Crystal; Case; Functional; Minimum Si-W distance between adsorbate Si and surface W [angstrom]; Minimum Br-W distance between adsorbate Br and surface W [angstrom]
adsorbed SiBr₄ on bare W(110); coverage 0.88 per nm², reacted: split into SiBr (on W) and 3 × Br (on W), 3 Br-Si bonds opened; r²SCAN+rVV10; 2.42; 2.58